Simulation summary

| Formula | Symmetry | System | Method | Result | expt. |
|---|---|---|---|---|---|
| bismuth selenide | No. 166 | - | HSE06+D3 | formation energy from the elements -0.42 eV/atom | formation enthalpy -145.5 kJ/mol, or -0.3016 eV/atom (298.15 K, selected average of experimental determinations) |
| Ru$_{5}$Ir$_{4}$ | No. 139 | - | r²SCAN | B$_{0}$ 357 GPa | - |
| In32TeSe32S15 | Imm2 | - | HSEsol | calculated band gap including spin-orbit coupling 2.17 eV; theoretical density 4.27 g/cm3; ΔE vs. competing phases 49 meV per atom | - |
| BaMnF4 | Cmc21 | (081) surface | r2SCAN+U | specific surface energy 0.52 J/m2 | - |